DFT results

- cubic SrTiO3 in Pm-3m, Au on Sr's site: DD-RSH-CAM (remark: this charge state isn't settled) distance between Au and its nearest neighbor O in the +3 charge state 1.97 angstrom, gold displacement from the lattice site in the +3 charge state 0.67 angstrom, distance between Au and its nearest neighbor O in the +1 charge state 1.97 angstrom, gold displacement from the lattice site in the +1 charge state 1.48 angstrom, distance between Au and its nearest neighbor O in the -1 charge state 2.73 angstrom, gold displacement from the lattice site in the -1 charge state 0.03 angstrom
- rutile GeO2 in P42/mnm, interstitial Au: HSE distance between Au and its nearest neighbor O in the +5 charge state 1.89 angstrom, distance between Au and its nearest neighbor O in the +4 charge state 1.89 angstrom, distance between Au and its nearest neighbor O in the +3 charge state 1.87 angstrom, distance between Au and its nearest neighbor O in the +2 charge state 1.93 angstrom, distance between Au and its nearest neighbor O in the +1 charge state 1.98 angstrom
- rhombohedral lanthanum aluminum oxide, interstitial Au (Au_i): DD-RSH-CAM distance between Au and its nearest neighbor O in the +3 charge state 1.94 angstrom, distance between Au and its nearest neighbor O in the +2 charge state 2.06 angstrom, distance between Au and its nearest neighbor O in the +1 charge state 2.00 angstrom
- ordered Mg0.5Zn0.5O in Pmc21, substitutional Au on the Zn site (Au_Zn), chemically ordered alloy: HSE distance between Au and its nearest neighbor O in the -1 charge state 2.04 angstrom, gold displacement from the lattice site in the -1 charge state 0.70 angstrom